formula, system, functional, remark, q_stable at E_F = E_VBM of monoclinic HfO₂ [e], defect charge state favoured when the Fermi level sits at the conduction-band minimum of m-HfO₂ [e]
an O vacancy with added 2 F near the interface of monoclinic HfO2(001) on amorphous SiO2, 0.7 Å into the monoclinic HfO2 from interface 1, DFT-HSE06, one site in one model; shallow levels aren't counted; includes a wider rearrangement of the stack, 2, 0.00